Simulation summary

We ran DFT-HSE06 on a sheet of As2SeS2 (remark: doubtful: it includes the strain energy of another functional's geometry) and found that its mixing energy relative to isostructural As2S3 and As2Se3 sheets is 4.915 meV atom⁻¹.
We ran PBE+D3(BJ) on a Ge dopant on a Sb site (Ge_Sb) (site 3 of 4) in trigonal Al3AsSb2 (P3m1) (1/12 substitution) and found that its theoretical energy gap between occupied and unoccupied states is 0.000 eV.
We ran DFT (LDA) on a Cl dopant on an O site (Cl_O) in cubic zirconium oxysulfide (1/8 substitution) and found that its energy of substitution is 4.97 eV.
We ran DFT-PBE on an Al dopant on an In site (Al_In) (next to 4 In and 8 Pd) in orthorhombic In3Pd5 (Pbam) (Al doping level: 16.7%) and found that its a-axis length is 5.695 angstrom, its b lattice parameter is 11.21 angstrom, its cell parameter along the c axis is 4.226 angstrom, its average distance from the dopant site to its 12 nearest neighbors is 2.859 angstrom and its change in average atomic volume is -2.428 %.
Measurements on AlP (F-43m) find a = 5.45 Å (300 K) and a density of 2.42 g/cm³ (zincblende, 298 K). We ran DFT-r2SCAN on zinc-blende AlP (F-43m) and found that its a-axis length is 5.482 angstrom, its D_calc is 2.337 g cm⁻³, its average nearest-neighbor distance is 2.374 angstrom and its avg. distance from Al to its 4 NNs is 2.374 angstrom.
When a neutral Ti-on-Zr antisite (Ti_Zr) in orthorhombic Cl4N4SnTiZr2 (Fmm2) (36-atom host supercell, chemical potentials taken from the elemental phases) is calculated with PBE+D3(BJ), the ΔE_f is 0.77 eV.
When a Sb dopant on a Se site (Sb_Se) in trigonal S3SeTaW (P3m1) (1/4 substitution) is calculated with PBE+D3(BJ), the energy of substitution is 2.09 eV.
When a neutral F interstitial in Li6ZnCl8 (Fm-3m) (30-atom cell, from the pure elements) is calculated with DFT-PBE, the ΔE_f is -0.28 eV.
We ran PET-OMat-S+D3(BJ) (machine-learned potential) on a 2D sheet of orthorhombic ordered W0.5Mo0.5Se1.5Te0.5 (Pmn21) (2-layer slab) and found that its energy of cleavage is 0.59 J/m2.
We ran DFT-HSE06 on a (100)-oriented tetragonal AgTe2Y surface (P-421m) (6.9 Å thick layer) and found that its ionization potential is 5.83 eV.
When a (100)-cut slab of HgIn2 (roughly 9 Å in thickness, outermost Hg sites occupied by Au) is calculated with vdW-DF-cx, the work function φ is 3.99 eV.
When a neutral Cd-on-Pt antisite (Cd_Pt) in monoclinic Cd2PdPt (C2/m) (calculated in a cell of 36 atoms) is calculated with DFT-PBE, the density of states N(E) averaged over approximately E_F ± 0.4 eV is 0.426 states/eV per atom.
We ran LAK on triclinic As4MoTa (P1) and found that its theoretical band gap is 0.00 eV.
When La substituting for Na in NaCu2 (Fd-3m) (1 in 8) is calculated with DFT-r2SCAN, the density of states N(E) averaged over approximately E_F ± 0.4 eV is 0.338 states/eV per atom.
When monoclinic ordered Hf0.5Ti0.5 (C2/m) is calculated with WC (remark: doubtful: it includes the strain energy of another functional's geometry), the formation enthalpy is 0.04 eV per atom.
When trigonal AsIn3P2 (P3m1) is calculated with DFT-HSE06, the theoretical minimum direct energy gap is 1.186 eV.